Ru63Sn [Fmm2] | DFT (r2SCAN) | bulk modulus: 332 GPa